Task: estimate the r²SCAN result for Al3RhY10 in P63/mmc.
Answer: percent change of axes for 1 percent of volume (a) 0.39 and percent change of axes for 1 percent of volume (c) 0.23

Q: What does r²SCAN give for AgSe2 in Pnnm?
A: The percent change of axes for 1 percent of volume (a) is 0.20, the percent change of axes for 1 percent of volume (b) is 0.30 and the percent change of axes for 1 percent of volume (c) is 0.50.

Q: What does r²SCAN give for ordered Hf0.75Zr0.25O2 in I-42m?
A: The percent change of axes for 1 percent of volume (a) is 0.24 and the percent change of axes for 1 percent of volume (c) is 0.52.

Q: What does r²SCAN give for Ba2Sc2O5 in Pbam?
A: The percent change of axes for 1 percent of volume (a) is 0.37, the percent change of axes for 1 percent of volume (b) is 0.37 and the percent change of axes for 1 percent of volume (c) is 0.26.

Q: What does r²SCAN give for Cu2BeSiS4 in I-42m?
A: The percent change of axes for 1 percent of volume (a) is 0.34 and the percent change of axes for 1 percent of volume (c) is 0.32.

Task: estimate the r²SCAN+U result for Ni2La2O5 in C2/c.
Answer: percent change of axes for 1 percent of volume (a) 0.18, percent change of axes for 1 percent of volume (b) 0.47 and percent change of axes for 1 percent of volume (c) 0.37

Task: estimate the r²SCAN+rVV10 result for ZrYSb in I4/mmm.
Answer: percent change of axes for 1 percent of volume (a) 0.34 and percent change of axes for 1 percent of volume (c) 0.31

Task: estimate the r²SCAN result for NiSrSi3 in I4mm.
Answer: percent change of axes for 1 percent of volume (a) 0.35 and percent change of axes for 1 percent of volume (c) 0.29